Computed values

Within r2SCAN+rVV10 with PBEsol's Born charges and ε∞, perovskite-type SrZrO3 co-doped on the Sr sublattice with 1 Bi and 1 Na per 8 formula units (most stable configuration found, fully relaxed, P1 symmetry, pseudocubic a ≤ b ≤ c, clamped single-domain values at 0 K) (remark: not checked against measurements; functionals give different space groups; the cell is polar, so this may be a frozen ferroelectric's response; its force constants are noisier than usual) is found to have a polarization change ΔP from 0 to 1 MV/cm along the softer of the ±c directions of 3.66 μC/cm² and an ESD at 1 MV/cm (along c, softer polarity) of 1.87 J/cm³.